Calculated properties

Crystal, Symmetry, System, Functional, Density of states within about 0.4 eV of the Fermi level [states/eV per atom]
Ta4GeC3, P-43m, "neutral Ta vacancy, 64-atom cell", optB88-vdW, 0.437